bare TiN(100) versus amorphous SiO₂ with 4.1 OH per nm², initial uptake of (1-ethyl-1,4-cyclohexadiene)(ethylbenzene)ruthenium after the inhibitor butanethiol (100 Pa; a layer with a one-molecule gap in each cell wherever it stays), precursor at 10 Pa by transition-state theory on optB88-vdW//r²SCAN+rVV10 (no better than guessing on published processes) (remark: r2SCAN+rVV10 missed its lab check on sticking probabilities; first steps on ideal surfaces, not a film's selectivity; one patch of a glass that a learned potential made; the limits are for a further step that takes 1 s or no time; the reference surface relaxed to a lower form; the slab has a lower form; this approach missed its lab check on selectivity; uptake on SiO2 is rough; uptake on TiN(100) may be too low) → lower limit of the base-10 logarithm of the rate of uptake on TiN(100) relative to that on SiO₂ at 250 °C -40.1, lower limit of the base-10 logarithm of the rate of uptake on TiN(100) relative to that on SiO₂ at 350 °C -34.5, upper bound on log10(r_TiN(100)/r_SiO₂) at 250 °C -35.5, upper bound on log10(r_TiN(100)/r_SiO₂) at 350 °C -28.6